- ErB₂C₂ [P4/mbm, tetragonal]: GGA-PBE G 126 GPa, Young's modulus of elasticity 308 GPa
- UNbO₄(OH)₂ [P2₁/c, monoclinic]: HSE calculated band gap 3.26 eV
- PaNSe [P4/nmm, tetragonal]: HSE calculated smallest valence-to-conduction band separation at the same k-point 0.39 eV
- As₂Te [P3̄m1, trigonal]: r2SCAN+rVV10 ρ 5.64 g cm⁻³, formation energy with respect to competing phases 87 meV per atom, crystal binding energy relative to isolated atoms 2.79 eV atom⁻¹, D(E_F) 0.12 per eV per atom
- Li₂Cr₃V₂S₈ [P3̄m1, trigonal]: r2SCAN+rVV10 mean atomic volume 16.8 A^3/atom
- CuNi₃O₄ [Cmmm, orthorhombic]: r²SCAN highest magnetic moment on any atom 1.58 μB, magnetisation μ_0M 0.16 T, magnetic energy difference ΔE = E_other − E_FM (lowest-energy other order) -77 meV per magnetic atom
- BeFe(BF₄)F₃ [P1, triclinic]: r2SCAN+U ρ 2.51 g cm⁻³, formation energy with respect to competing phases 44 meV per atom
- NaLaSnS₄ [P4₁22, tetragonal]: r²SCAN magnetic moment 0.00 Bohr magnetons per atom
- GeH4 [P21/c]: r2SCAN+D4 ρ 1.91 g cm⁻³, formation energy with respect to competing phases 100 meV per atom
- NaLuHgF₆ [P3̄, trigonal]: PBE0 calculated band gap 6.13 eV
- Y₃Rh₈B₈ [C222, orthorhombic]: GGA-PBE ΔH_f -0.55 eV atom⁻¹
- SrBi₂Te₄ [R3̄m, rhombohedral]: GGA-PBE ρ 6.45 g cm⁻³, formation energy with respect to competing phases 35 meV per atom, crystal binding energy relative to isolated atoms 2.97 eV atom⁻¹